Computed values

Compound & Space group & Case & Theory & Remark & Result \\
\hline
α-alumina & - & Ge_{Al}-C_{Al} complex, charge state +2 & DFT-r2SCAN & - & average net Bader charge of 3 oxygen atoms at a distance of 1.7 Å from the defect centre -1.53 e; average net Bader charge of 3 oxygen atoms at a distance of 2.1 Å from the defect centre -1.39 e; average net Bader charge of 2 aluminum atoms at a distance of 3.1 Å from the defect centre 2.52 e; average net Bader charge of 3 oxygen atoms at a distance of 3.1 Å from the defect centre -1.56 e; average net Bader charge of 3 aluminum atoms at a distance of 3.8 Å from the defect centre 2.52 e; average net Bader charge of 3 oxygen atoms at a distance of 4.2 Å from the defect centre -1.68 e \\
zinc oxide & - & H_{i}-V_{Zn} complex, charge -1, atom: O with 3 Zn at 1.90 Å, 2.1 Å from the defect & DFT-r2SCAN & - & net Bader charge on O in the ground state -1.25 e; defect-induced change in the Bader charge on oxygen 0.02 e \\
alpha-quartz SiO2 & P3221 & Ge on Si's site next to interstitial O, charge 0 & DFT-r2SCAN & - & O Bader charge (one atom, 3.0 Å from the defect center) -1.62 e; O Bader charge (one atom, 3.2 Å from the defect center) -1.63 e; O Bader charge (one atom, 3.4 Å from the defect center) -1.62 e; average net Bader charge of 3 oxygen atoms at a distance of 3.5 Å from the defect centre -1.63 e; average net Bader charge of 2 silicon atoms at a distance of 3.6 Å from the defect centre 3.25 e; Si Bader charge (one atom, 3.8 Å from the defect center) 3.25 e \\
monoclinic HfO2 & P21/c & Sn on Hf's site next to interstitial H, charge +1, atom: O with 1 H at 0.98 Å, 1 Sn at 2.17 Å and 2 Hf at 2.20 to 2.27 Å, 1.0 Å from the defect & DFT-r2SCAN & - & net Bader charge on O in the ground state -1.32 e; defect-induced change in the Bader charge on oxygen -0.03 e \\
monoclinic zirconia & - & Ag_{Zr}, charge -1, atom: O with 1 Ag at 1.96 Å and 2 Zr at 2.04 to 2.20 Å, 2.0 Å from the defect & DFT-r2SCAN & - & net Bader charge on O in the ground state -1.11 e; defect-induced change in the Bader charge on oxygen 0.19 e \\
HZO & Pc, monoclinic & Sb_{Hf}, defect with net charge +1 in the polar orthorhombic polymorph, (001) planes occupied alternately by hafnium and zirconium & DFT-r2SCAN & - & average net Bader charge of 5 oxygen atoms at a distance of 2.0 Å from the defect centre -1.30 e; O Bader charge (one atom, 2.1 Å from the defect center) -1.33 e; O Bader charge (one atom, 2.6 Å from the defect center) -1.30 e; O Bader charge (one atom, 3.3 Å from the defect center) -1.32 e; average net Bader charge of 2 zirconium atoms at a distance of 3.4 Å from the defect centre 2.67 e; Zr Bader charge (one atom, 3.5 Å from the defect center) 2.68 e \\
amorphous InGaZnO4 with 6.9 OH per nm² & - & surface O atom (bonded to Ga, and to Ta of the adsorbate; 0.3 Å above the adsorbate-free surface's top heavy atom) beside the adsorbed product of the step O-TaCl4* + H2O → O-TaCl3(OH)* + HCl (earlier: TaCl5 binds at O-H and loses Cl as HCl), coverage 0.86 per nm² & r²SCAN on r²SCAN+rVV10 geometries & one small patch, and a learned potential made the glass; the surface is metastable, as it has a lower form; the product may have lower forms & net Bader charge of the oxygen atom in the ground state -1.12 e; final-state Bader charge of O, including the core-hole charge -0.69 e \\